Calculated properties

At the hybrid DFT (HSE06) level, Ta2Te2O11 [C2/c] shows a theoretical bandgap energy of 3.0 eV.

According to hybrid DFT (HSE06), NiMg4Cu4O9 [C2/m] has a theoretical bandgap energy of 3.1 eV.